First-principles data

At the r2SCAN meta-GGA level, Re1 Zn3 Zr4 (space group No. 123) shows a resistivity–mean free path product along the worst axis of 56.5 ×10⁻¹⁶ Ω m². According to r2SCAN meta-GGA, Ba1 Ge2 Pt1 Rh1 (space group No. 119) has a resistivity–mean free path product along the worst axis of 25.7 ×10⁻¹⁶ Ω m². According to r2SCAN meta-GGA, Fe1 Ga4 La1 (space group No. 51) has a resistivity–mean free path product along the worst axis of 61.3 ×10⁻¹⁶ Ω m². At the r2SCAN meta-GGA level, BaPdGeSi2 (space group I4mm) shows a resistivity–mean free path product along the worst axis of 26.4 ×10⁻¹⁶ Ω m². At the r2SCAN meta-GGA level, ZrZn3 (space group P63/mmc) shows a resistivity–mean free path product along the worst axis of 16.0 ×10⁻¹⁶ Ω m². At the r2SCAN meta-GGA level, SmCuCd (space group P-62m) shows a resistivity–mean free path product along the worst axis of 20.8 ×10⁻¹⁶ Ω m². At the r2SCAN meta-GGA level, Ge2 Rh1 Ru1 Sr1 (space group No. 119) shows a resistivity–mean free path product along the worst axis of 23.1 ×10⁻¹⁶ Ω m². According to r2SCAN meta-GGA, Mn2 Mo1 Nb3 (space group No. 123) has a resistivity–mean free path product along the worst axis of 58.4 ×10⁻¹⁶ Ω m². At the r2SCAN meta-GGA level, Ce3 La1 N6 Y2 (space group No. 12) shows a resistivity–mean free path product along the worst axis of 43.3 ×10⁻¹⁶ Ω m². At the r2SCAN meta-GGA level, Ag1 Mg3 (space group No. 59) shows a resistivity–mean free path product along the worst axis of 11.9 ×10⁻¹⁶ Ω m². At the r2SCAN meta-GGA level, LaCu2Zn (space group P63/mmc) shows a resistivity–mean free path product along the worst axis of 25.0 ×10⁻¹⁶ Ω m². At the r2SCAN meta-GGA level, Ga2 Sc1 Zn1 (space group No. 63) shows a resistivity–mean free path product along the worst axis of 16.7 ×10⁻¹⁶ Ω m².